{"compound": "UCsSeS", "space_group": "R3m", "method": "r²SCAN+rVV10", "unsigned on-site spin magnetic moment (U, w/ SOC) [μ_B]": 2.42, "net spin magnetic moment including spin–orbit interaction [μB per formula unit]": 2.89}
{"compound": "Ti2Co2Sn", "space_group": "R-3m", "method": "r2SCAN", "unsigned on-site spin magnetic moment (Ti, w/ SOC) [μ_B]": 0.56, "unsigned on-site spin magnetic moment (Co, w/ SOC) [μ_B]": 1.36, "net spin magnetic moment including spin–orbit interaction [μB per formula unit]": 1.04}
{"compound": "Tl₂SrPuCl₈ (thallium strontium plutonium chloride)", "space_group": "P2/m", "method": "r²SCAN+rVV10", "unsigned on-site spin magnetic moment (Pu, w/ SOC) [μ_B]": 3.86}
{"compound": "Cr₄PuSe₈ (chromium plutonium selenide)", "space_group": "R3̄m", "method": "r2SCAN", "unsigned on-site spin magnetic moment (Cr, w/ SOC) [μ_B]": 2.91, "unsigned on-site spin magnetic moment (Pu, w/ SOC) [μ_B]": 4.37, "unsigned on-site spin magnetic moment (Se, w/ SOC) [μ_B]": 0.15, "net spin magnetic moment including spin–orbit interaction [μB per formula unit]": 15.90}